Simulation summary

1. (1 0 0) ordered Ga₀.₈Al₀.₂As surface [Imm2, no. 44], 6.0 Å film: HSE06@PBE electron affinity 4.60 eV
2. In₄Ga₂As₃Sb₃ [P3m1, no. 156], neutral vacancy on the antimony sublattice (site 2 of 3), 36-atom cell: r²SCAN (remark: doubtful) total magnetic moment per cell 0.340 μB, maximum local spin moment 0.031 μB
3. Hf₂TaSe₆ [R-3, no. 148], 2D form, 1 layer: rVV10 electron work function 5.04 eV
4. ordered Mg₀.₅Hg₀.₅O [C2/c, no. 15]: MACE-MPA-0 (machine-learned potential) (remark: without LO-TO splitting) top zone-centre optical mode 619 cm-1
5. Rh4SiP [R-3m], S substituting for P, 1 in 4: BEEF-vdW electronic density of states near the Fermi level (within about 0.4 eV) 0.530 states/eV per atom
6. Ta₂Sn₃S₂Se₈ [P3m1, no. 156], nitrogen-for-sulfur substitution (next to 3 Ta), 1 in 6: r²SCAN+D3(BJ) electronic density of states near the Fermi level (within about 0.4 eV) 0.308 states/eV per atom
7. UPO4Cl [Cmcm]: HSE06 (remark: doubtful) calculated energy gap 2.58 eV
8. Ti₃Co₂Ga₃ [P-62m, no. 189]: PBEsol enthalpy of formation -0.54 eV/atom
9. BaAg [Pnma], (010) surface, 4.9 Å film: r²SCAN electron work function 2.41 eV
10. Sr₂TiTaO₆ [Fm-3m, no. 225], neutral vacancy on the oxygen sublattice, 30-atom cell: PBEsol electronic density of states near the Fermi level (within about 0.4 eV) 0.283 states/eV per atom
11. (0 0 1) phosphorus pentabromide surface [Pbcm, no. 57], 8.4 Å film: MS0 electron affinity 3.98 eV
12. NbCoAs [Pnma, no. 62], neutral vacancy on the niobium sublattice, 24-atom cell: PBEsol electronic density of states near the Fermi level (within about 0.4 eV) 0.671 states/eV per atom
13. Y₂PTe [R-3m, no. 166], arsenic-for-phosphorus substitution, 25% As: LDA electronic density of states near the Fermi level (within about 0.4 eV) 0.339 states/eV per atom
14. L12-ordered CoPt₃, cadmium-for-platinum substitution, 1 in 24: PBEsol energy of substitution 0.20 eV
15. HfTaMnAu₉ [I4/mmm, no. 139]: PBEsol atomic volume 17.3 A^3/atom
16. La₂Pd₄Ga₃Al [C222, no. 21], platinum-for-palladium substitution (site 1 of 3), 1 in 12: SOGGA11 electronic density of states near the Fermi level (within about 0.4 eV) 0.653 states/eV per atom